Calculated properties

crystal	symmetry	system	functional	result
ReMoSe₂S₂	-	freestanding sheet	GGA-PBE	electronic density of states near the Fermi level (within about 0.4 eV) 0.423 states/eV per atom; mixing enthalpy ΔH_mix with respect to MoReS₄ and MoReSe₄ in the same 2D structure -3.185 meV/atom
SnZrS₂Te₂	P3m1, trigonal	point defect Ta_Zr, 1 in 4	GGA-PBEsol	electronic density of states near the Fermi level (within about 0.4 eV) 0.405 states/eV per atom
NbHfCN	R3m, rhombohedral	-	DFT-LDA	electronic density of states near the Fermi level (within about 0.4 eV) 0.308 states/eV per atom
SiGe	C2/c, monoclinic	point defect V_Ge⁰, 32-atom cell	GGA-PBEsol	electronic density of states near the Fermi level (within about 0.4 eV) 0.217 states/eV per atom
PtIrSi₂	P2₁/m, monoclinic	-	r²SCAN	electronic density of states near the Fermi level (within about 0.4 eV) 0.140 states/eV per atom
BiPdHf	I4mm, tetragonal	-	r²SCAN	electronic density of states near the Fermi level (within about 0.4 eV) 0.477 states/eV per atom
MoTi₂Si₆	C222, orthorhombic	point defect W_Mo, 1 in 4	DFT-LDA	electronic density of states near the Fermi level (within about 0.4 eV) 0.315 states/eV per atom
Mg₂Ag	P6₃/mmc, hexagonal	-	r²SCAN	electronic density of states near the Fermi level (within about 0.4 eV) 0.265 states/eV per atom; highest Γ-point phonon frequency of the simulation cell 455.9 cm⁻¹
TaW2MoS8	P-6m2	-	GFN1-xTB (tight binding)	electronic density of states near the Fermi level (within about 0.4 eV) 0.237 states/eV per atom
Co₄MoNb	F4̄3m, cubic	-	GGA-PBEsol	electronic density of states near the Fermi level (within about 0.4 eV) 1.671 states/eV per atom
HfZrCN	R3m	-	GGA-PBEsol	electronic density of states near the Fermi level (within about 0.4 eV) 0.244 states/eV per atom
Ir2PtCu2Al3	Cmm2	Fe substituting for Pt, 1 in 4	GGA-PBE	electronic density of states near the Fermi level (within about 0.4 eV) 0.422 states/eV per atom; spin polarisation near the Fermi level -7.56 %; net μ_spin per cell 2.948 μ_B; largest local spin magnetic moment μ_spin 2.734 μ_B